First-principles data

Compound, Space group, Case, Theory, Remark, Result
low-density non-crystalline InGaZnO4 (mass density 5.24 g/cm³), -, "O atom (neighbours Zn at 2.07 Å (which has 4 O), Zn at 2.07 Å (4 O), In at 2.09 Å (4 O), In at 2.21 Å (5 O); 2.73 Å from the defect) at an O vacancy (charge +2; the missing O was bonded to 2 In, 1 Ga and 1 Zn; nearest metals Zn at 1.9 Å, Ga at 2.0 Å, In at 2.3 Å, In at 3.1 Å and In at 3.6 Å)", r2SCAN ΔSCF, "not checked against measurements; a learned potential made the glass; includes a lasting rearrangement of the glass; without the cell's charged background, about 0.2 eV higher per unit of positive charge", "O 1s chemical shift in binding energy, referenced to the average of all O sites in the defect-free film -0.13 eV"
alpha-quartz O2Si, "P3221, #154", "Mg–S complex (Mg_Si–S_O), charge 0, atom: O with 1 Si at 1.68 Å, 1 S at 1.74 Å and 1 Mg at 2.06 Å, 1.3 Å from the defect", r2SCAN ΔSCF, such values missed their lab check, "O 1s binding energy shift with respect to the pristine bulk 0.73 eV; O 1s BE shift due to initial-state effects, relative to the perfect lattice 1.52 eV; ΔEB(O 1s) due to final-state effects (vs. the pristine host) -0.79 eV"